Crystal, Space group, System, Functional, Remark, Result, experiment
Ga2CO, P3m1, "(11-20) surface plane, 5.0 Å thick film", GGA-PBEsol, doubtful, work function 5.02 eV, -
Bi4Sb2STe8, P-1, "Ge substituting for Bi (next to 2 S and 4 Te), 1 in 8", MACE-MPA-0 (machine-learned potential), doubtful: it includes the strain energy of another functional's geometry, substitution energy E_sub 0.58 eV, -
ordered Sb2Se1.5Te1.5, -, two-dimensional (2D) nanosheet, HSE, doubtful, E_vac − E_VBM 5.27 eV, -
BeGeAsP, Pm, "Ge_i^{0}, 32-site supercell", GGA-PBE, -, maximum atomic displacement in the host lattice 0.177 Å, -
arsenopyrite (FeAsS), -, -, HSE, -, theoretical energy gap 1.52 eV, band gap 0.78 eV
InGa4, P4/nbm, "(100) surface, 11.4 Å film", GGA-PBEsol, -, surface formation energy 0.71 J/m², -
Ta2NbCN2, Amm2, "(010) surface plane, 18.3 Å thick film", r²SCAN, -, density of states within about 0.2 eV of the Fermi energy 0.324 states/eV per atom, -
K2NiF4-type Ba2ZrS4, -, "(100) surface plane, 9.9 Å thick film", PET-MAD-S 1.6 (machine-learned potential), -, surface formation energy 0.51 J/m², -